compound & symmetry & theory & remark & net magnetic moment μ [μ_B/atom] \\
\hline
Co$_4$Y$_3$ & Immm & DFT (r2SCAN) & - & 0.00 \\
MnZn$_3$S$_4$ & I$\bar{4}$2m & r2SCAN+rVV10 & - & 0.00 \\
Zr$_6$CO$_2$ & P$\bar{3}$1m & DFT (r2SCAN) & - & 0.00 \\
dithorium triselenide & Pnma & DFT (r2SCAN) & the magnetic order is undecided & 0.05 \\
Fe$_3$VP$_4$O$_{16}$ & Pm & r2SCAN+U & - & 0.00 \\
VPtO$_4$ & Cmmm & r2SCAN+U & - & 0.00 \\
In$_4$C$_3$ & R$\bar{3}$m & DFT (r2SCAN) & - & 0.00 \\
In$_2$Li$_3$ & R$\bar{3}$m & DFT (r2SCAN) & - & 0.00 \\
Fe$_2$YGe$_2$ & I4/mmm & DFT (r2SCAN) & - & 1.06 \\
AlCoFe$_2$ & Immm & DFT (r2SCAN) & - & 1.61 \\
CdBa$_2$Te$_3$ & Pnma & r2SCAN+rVV10 & - & 0.00 \\
Ga$_3$Sc$_{10}$Te$_3$ & P$\bar{6}$2m & r2SCAN+rVV10 & - & 0.00 \\
Be$_2$TaB$_2$ & I4/mmm & DFT (r2SCAN) & - & 0.00 \\
ZnAl2GeN4 & I-42m & r2SCAN+D4 & - & 0.00 \\
CoZrGe$_2$ & Cmcm & r2SCAN+rVV10 & - & 0.00 \\
Bi$_2$Fe & I4/mcm & DFT (r2SCAN) & - & 0.00 \\
zirconium silicon selenide & P4/nmm & r2SCAN+rVV10 & - & 0.00 \\
Ba3Al2P4 & Pnma & HSEsol & - & 0.00 \\
LaCrO4 & P21/c & r2SCAN+U & the magnetic order is undecided & 0.17 \\
Nb2PtTe6 & C2/m & optB86b-vdW & - & 0.00 \\
NiZnLa$_2$O$_6$ & P2$_1$/c & r2SCAN+U & - & 0.00 \\
Ta$_6$Ca$_4$O$_{19}$ & I23 & r2SCAN+rVV10 & - & 0.00 \\
Fe$_{17}$Ho$_2$C$_3$ & R$\bar{3}$m & DFT (r2SCAN) & 4f moments left out & 1.90 \\
TiMgBa$_2$O$_5$ & Ima2 & r2SCAN+U & - & 0.00 \\